With r2SCAN-D4/SMD//B3LYP-D4, we obtain for the silicon nitride wet-etch step in which aqueous HF with HCl breaks the Si-N bond of the model cluster Si(NHSiH3)2(NH2)-NH2 (with 3 extra water molecules treated explicitly, 1 mol L⁻¹ preassembled etchant, via an associative pathway) (remark: this method missed its lab check; ωB97M-V's Si-N barriers are far below those from measured etch rates) a ΔG‡(25 °C, largest rise from reactants or any earlier minimum) of 57.7 kJ mol⁻¹ and a log10 of the per-bond transition state theory rate in s⁻¹ at 25 °C with 1 M preformed etchant complex of 2.7.
Calculations on pyridine adsorbed on Si(111), with one F on each top Si atom (molecular adsorption, coverage 0.87 nm⁻²) with r2SCAN+rVV10 (remark: an idealized termination; some Bader basins are ill defined) yield a net Bader charge of the adsorbate of 0.07 e.
With HSE06-D3(BJ)//r2SCAN+rVV10, we obtain for the reaction O-Sc(C5H5)2* + O3 → O-Sc(C5H5)(C5H5O3)* (oxidant's insertion; following O-H* + ScCp3 → O-Sc(C5H5)2* + CpH; the grafted Sc is bonded to one O and one OH of the surface) on α-cristobalite SiO2(101) with 4.9 Q3 silanols (single Si-OH) per nm² (1.63 nm² supercell) (remark: not checked against measurements; its electronic state is in doubt) a reactant adsorption energy (negative if bound) of -0.29 eV.
Calculations on surfaceward diffusion of P at C49-TiSi2(021) (Si termination) (axes a < c < b, 1.2 P atoms/nm², from its most stable site 2.37 to 4.73 Å deep to that up to 2.37 Å deep) with rev-vdW-DF2 (remark: not checked against measurements; the real surface would probably be partly covered by its own adatoms; metastable, as a structure with a displaced host atom lies over 1 eV lower; a lower minimum on the inner side makes the barrier from there higher; the saddle leads to a state with a displaced host atom; not the effective barrier, as the route passes a lower minimum that would trap the atom) yield an energy of the saddle point relative to the starting site, without zero-point energy of 0.04 eV.
With HSE06, we obtain for interstitial Pd in B4C (Cm) a closest palladium–boron distance, charge state +2 of 1.96 angstrom, a closest palladium–boron distance, charge state +1 of 1.96 angstrom, a closest palladium–boron distance, charge state 0 of 2.00 angstrom and a closest palladium–boron distance, charge state -2 of 1.97 angstrom.
With DD-r2SCAN, we obtain for a vanadium substitutional on Si neighboring a C vacancy in 4H-SiC (C(h) and Si(h) sites, total moment 0 μB at q = -1 and 1 μB at q = -2, metastable geometry at q = -2) (remark: such values missed their lab check) a FWHM at 0 K of the luminescence from hole capture by a centre of charge -2 of 0.36 eV.
Calculations on P42/nmc-phase Hf0.5Zr0.5O2 whose cation sites are 6.25% Sc and whose anion sites are 3.12% H (fully relaxed Hf15Zr15Sc2O62H2 supercell, one special quasi-random structure) with r2SCAN (remark: the same calculation in r2SCAN+rVV10 missed its lab check) yield an orientationally averaged static dielectric constant, clamped cell of 62.7, a lowest principal static dielectric constant at constant strain of 18.2, a middle principal static relative permittivity at fixed strain of 76.2 and a highest principal static k value at fixed strain of 93.7.
With PBEsol on HSE06 geometries, we obtain for In on Ga's site next to Li on Ga's site in wurtzite GaN (P63mc) (charge 0, spin 1, about C1 symmetry, nucleus: Ga with 4 N at 1.91 to 1.96 Å, 1.96 Å from the atom with the most spin) a ⁶⁹Ga quadrupolar coupling constant CQ of 11.2 MHz and a ∫(ρ↑ − ρ↓) dV over the atom's Voronoi cell of 0.001 electrons.
With r2SCAN on HSE06 geometries, we obtain for the Si-Si pair (SiAl–SiAl) in corundum (Al2O3) (charge +1, spin 1/2, about C1 symmetry, nucleus: Al with 6 O at 1.84 to 1.98 Å, 3.36 Å from the atom with the most spin) (remark: this charge is never the stable one; the isotropic part lacks core polarization) a ²⁷Al isotropic hyperfine coupling constant of 18.2 MHz and a ²⁷Al anisotropic hyperfine constant b (A∥ = a + 2b) of 1.12 MHz.
Calculations on a single Na adatom on Ge(100)-(2×1), with one H on each dimer atom with transition-state theory on HSE06//r2SCAN+rVV10 with r2SCAN+rVV10's prefactor (remark: the same calculation in r2SCAN+rVV10 missed its lab check on barriers; it lies within the top layers, so is no ordinary adatom; may depend on the cell and k-mesh) yield a single-path hopping rate in the second most favourable direction at 25 °C of 2.2e+07 s⁻¹, a single-path hopping rate in the second most favourable direction at 100 °C of 1.9e+08 s⁻¹, a single-path hopping rate in the second most favourable direction at 250 °C of 2.3e+09 s⁻¹ and a single-path hopping rate in the second most favourable direction at 400 °C of 8.9e+09 s⁻¹.
With RPBE, we obtain for a C interstitial defect (C_i) in Au (Fm-3m) (most stable configuration on the diffusion path) (remark: the same calculation in PBEsol missed its lab check) a relaxation volume ΔV_rel of 14.8 Å³.
Calculations on a Zr atom (bonded to 6 O at 2.01 to 2.18 Å; 2.7 Å from the defect's centre; 3.0 Å into the amorphous ZrO2 from the interface) at interstitial H (charge +1; 4.1 Å into the amorphous ZrO2 from the interface) in a stack of amorphous Al2O3 with an amorphous ZrO2 overlayer with r2SCAN ΔSCF on HSE06 geometries (remark: atoms' shifts narrowly missed their lab check; one small model of the interface) yield a Zr 3d core-level shift with respect to the mean binding energy in the interior of a-ZrO2 without the defect of 0.11 eV.
Calculations on a free-standing rutile (P42/mnm) GeO2(101) slab with 6 cation layers (double-sided adsorption, 2 NH3 per side per (2×1) cell of 46 Å²) with r2SCAN+rVV10 (remark: not checked against measurements; sensitive to the arrangement of H; the k-mesh can miss a band edge) yield a depth of the bulk conduction band minimum below the mean vacuum level of the two faces of 3.35 eV.
Calculations on antipolar orthorhombic (Pbca) ZrO2 with Sc on 6.25% of the cation sites and H on 3.12% of the anion sites (stress-free, one quasi-random Zr30Sc2O62H2 cell) with HSE06 on r2SCAN+rVV10 geometries (remark: not checked against measurements) yield a shift of the highest occupied level from its position in the polar Pca2_1 phase, using anion alignment of -0.08 eV and a lowest unoccupied level relative to that of the polar Pca21 phase, aligned at the anions of -0.17 eV.
With rev-vdW-DF2, we obtain for an ordered monolayer of the phosphonic acid C18H39O3P (R-PO(OH)2 → RPO3* + H2, R = octadecyl) on unmodified tantalum (110) (4.35 × 10¹⁴ molecules/cm², 1 per cell) (remark: this kind of calculation missed its lab check) a monolayer height, measured from the uncoated surface's highest atom to the molecules' highest atom with H omitted of 21.4 angstrom.
Calculations on a Zn atom (bonded to 4 O; 3.07 Å from the defect) at interstitial H (charge +1; as a hydroxyl; nearest metals Zn at 2.5 Å, Zn at 2.5 Å, In at 2.7 Å, In at 2.7 Å and In at 2.7 Å) in a-In–Ga–Zn–O with cation ratio In:Ga:Zn = 1:1:2 with HSE06 on r2SCAN geometries (remark: such values missed their lab check; a learned potential made the glass; includes a lasting rearrangement of the glass) yield a ⁶⁷Zn NQCC (C_Q) of 45.0 MHz.
Calculations on one Se atom on free-standing graphene with a four-atom hole (one C and its three neighbours) with transition-state theory on rev-vdW-DF2 on r2SCAN+rVV10 geometries (remark: not checked against measurements; bonds of the sheet break open; a lower site may be missing; only between two bound sites, not for getting free; rough, by a factor of ten or more; no tunnelling) yield a lg(k_cross/s⁻¹) for the barrier through the sheet (from the landing site, 25 °C) of 3.7 and a lg(k_cross/s⁻¹) for the barrier through the sheet (from the landing site, 400 °C) of 8.6.
Calculations on 1,3-cyclohexadiene dissociation (C6H8* → cyclo-CH2CHCHCHCHCH* + H*) on Ir(100) (chd: 1,3-cyclohexadiene) with r2SCAN+rVV10//rev-vdW-DF2 (remark: the same calculation in rev-vdW-DF2 missed its lab check) yield an ETS − EIS, with the adsorbed reactant as initial state of 0.04 eV and an energy of the activated complex relative to the reactant in the gas phase of -3.36 eV.
Calculations on the reaction Ga-N-H* + Ti(NMe2)4 → Ga-N-Ti(NMe2)3* + HNMe2 (next cycle's ligand exchange; following N-H* + GaMe3 → N-GaMe2* + CH4 and then N-GaMe2* + NH3 → N-GaMe(NH2)* + CH4 and then N-GaMe(NH2)* + NH3 → N-Ga(NH2)2* + CH4; the grafted Ga is bonded to one N and one NH2 of the surface) on NH2/NH-terminated β-Si3N4(0001) (6.0 and 6.0 nm⁻², respectively) (cell area 1.50 nm²) with r2SCAN+rVV10 (remark: charges from the smooth valence density) yield a net charge on the reacting Ti atom from Bader analysis of the transition state of 2.13 e.
Calculations on a Si dangling bond (backed by three Si, a centre of the Pb family) near the interface of SiO2/Si(001) (model 3) (0.9 Å into the Si from interface 1, total charge 0, reaction: Si-H + H2O → Si-OH + H2) with HISS (remark: one path at one site in one model; the reactants have a lower arrangement; not checked against measurements) yield an initial-state energy relative to the isolated neutral passivated site and gas-phase H2O of 0.20 eV.
With HSE06, we obtain for interstitial Ar in Zn2SnO4 (P4122) a closest argon–oxygen distance, charge state 0 of 2.31 angstrom.
With r2SCAN+rVV10, we obtain for the m-WO3(001)-supported Cu_2 cluster (bare support) (lowest in energy among the flat-lying isomers) a shortest Cu-Cu bond length in the cluster of 2.60 angstrom, a shortest distance to a surface O atom of 1.84 angstrom, a total Bader charge of the cluster of 1.47 e, a μ_spin(cluster), Hirshfeld of 0.0 μ_B and a cluster adhesion energy referenced to the unrelaxed gas-phase cluster in its supported shape (positive means bound) of 4.45 eV.
Calculations on a Zn atom (neighbours O at 1.94, 1.97, 1.98, 2.16 and 2.37 Å; nearest metal Zn at 2.91 Å; 4.36 Å from the defect) at an O vacancy holding one H (charge 0; as H on metal; the missing O was bonded to 1 In, 1 Ga and 2 Zn; nearest metals Ga at 1.9 Å, Zn at 2.0 Å, Zn at 2.3 Å, In at 2.8 Å and Ga at 3.6 Å) in a-In–Ga–Zn–O with cation ratio In:Ga:Zn = 1:3:6 with HSE06 on r2SCAN geometries (remark: a learned potential made the glass; it may ionize in a larger cell; this form is never the stable one in HSE06) yield an integrated s spin density within the atom's PAW sphere of 0.005 electrons, a l = 1 projected spin population in the atom's PAW augmentation sphere of 0.005 electrons and a d-orbital spin population in the atom's PAW sphere of 0.001 electrons.
Calculations on a vacancy of O at the 180° domain wall on (010) in polar orthorhombic (Pca21) HfO2 (with the tetragonal pattern kept and the polar layers in register, at -1% biaxial strain across the polar axis, charge 0, defect at (0.25, 0.75, 0.25) of the non-polar parent's cell, 3-fold O site, one defect per 53 Å² of wall) with PBEsol on r2SCAN+rVV10 geometries (remark: not checked against measurements) yield a defect binding energy at the domain wall, where positive values favor binding of 0.064 eV and an absolute value of the defect energy difference between the two domains of 0.000 eV.
With r2SCAN, we obtain for an O atom (bonded to 2 In and 2 Ga; to 1 In and 2 Ga without the defect; 2.58 Å from the defect) at an O vacancy with one H 2.6 Å away (charge -1; as H on metal; the missing O was bonded to 3 In and 1 Ga; the metals nearest to the vacant site are In at 1.7 Å, Ga at 2.2 Å, In at 2.2 Å, Ga at 2.5 Å and Ga at 3.5 Å) in In-Ga-O in the amorphous phase (In:Ga at. ratio 2:1) (remark: not checked against measurements; a learned potential made the glass; metals trap two of the electrons, and in HSE06 such forms are almost never as stable as charge +1; without the cell's charged background, about 0.2 eV higher per unit of positive charge; with the core hole its sign may differ) a ΔEB(O 1s, initial state) with respect to the pristine-film O average of 0.59 eV and an O 1s binding energy shift in the initial-state approximation, relative to the same atom without the defect of 0.43 eV.
Calculations on the open step along [11-2] on the (111) surface of Ni (Fm-3m) (unreconstructed, one layer high, from the vicinal (132) surface with terraces 4.9 Å wide, for the Ni atom with 11 neighbours within 2.94 Å) with PBEsol yield an outward displacement from the bulk position normal to the vicinal surface of 0.03 angstrom, a mean bond-length relaxation (d − d_bulk)/d_bulk of -0.3 %, a centre of the occupied d band (εd − EF) of -2.04 eV and a site-resolved magnetic moment of 0.65 μ_B.
Calculations on the Li-vacancy pair (LiGa–VO) in monoclinic Ga2O3 (CN(Ga site) = 6 O at 2.00 Å on average, CN(O site) = 3 Ga at 1.87 Å on average, total moment 1 μ_B in the -1 charge state and 0 μ_B in the -2 charge state, using the metastable structure of the -1 charge state) with HSE06 (remark: one charge is never the lowest (negative U); such barriers missed their lab check, and real ones can be far lower) yield a classical barrier to electron trapping by the defect in charge state -1, from configuration-coordinate curves of 0.01 eV and an electron capture barrier from Marcus theory (initial charge state -1) of 0.02 eV.
Calculations on cleavage along the (100) plane of RhSi (P213) (B20 structure, split where atomic planes are 1.43 Å apart, Rh and Si exposed on either face) with r2SCAN yield a traction at a rigid opening displacement of 1.4 Å of 10.6 GPa, a traction at a rigid opening displacement of 1.9 Å of 5.23 GPa, a traction at a rigid opening displacement of 2.6 Å of 2.07 GPa and a traction at a rigid opening displacement of 3.6 Å of 0.55 GPa.
Calculations on a Ga atom (bonded to 4 O and 1 H; to 5 O without the defect; 1.79 Å from the defect) at an O vacancy holding one H (charge +1; as H on metal; the missing O was bonded to 2 Ga and 2 Zn; nearest metals Zn at 1.9 Å, Ga at 1.9 Å, Zn at 2.4 Å, Ga at 2.4 Å and Zn at 3.4 Å) in Ga-Zn-O in the amorphous phase (Ga:Zn at. ratio 2:1) with HSE06 on r2SCAN geometries (remark: such values missed their lab check; a learned potential made the glass) yield a ⁷¹Ga quadrupolar coupling constant C_Q of -21.4 MHz.
Calculations on an ordered monolayer of the thiol C7H8S (R-SH → RS* + ½ H2, R = benzyl) on bare W(110) (4.04 molecules per nm², 2 per cell) with rev-vdW-DF2 (remark: this kind of calculation missed its lab check) yield a monolayer height, measured from the uncoated surface's highest atom to the molecules' highest atom with H omitted of 5.5 angstrom.
Calculations on NH3(ads) → NH2(ads) + H(ads) on Ru(0001) at a C2H5 precoverage of 3.9 nm⁻² (supercell area of 1.02 nm²) with rev-vdW-DF2 (remark: not checked against measurements) yield a surface reaction energy ΔE, each adsorbate in its own cell of -0.27 eV.
With HSE06 on r2SCAN geometries, we obtain for a Ga atom (bonded to 5 O; 3.85 Å from the defect) at interstitial H (charge -1; as a hydroxyl; nearest metals Ga at 2.6 Å, In at 2.7 Å, Ga at 2.8 Å, Ga at 3.1 Å and Ga at 3.2 Å) in amorphous In-Ga oxide (In:Ga = 1:5) (remark: such values missed their lab check; a learned potential made the glass; metals trap two of the electrons, and in HSE06 such forms are almost never as stable as charge +1; includes a lasting rearrangement of the glass) a ⁷¹Ga quadrupolar coupling constant C_Q of 14.5 MHz.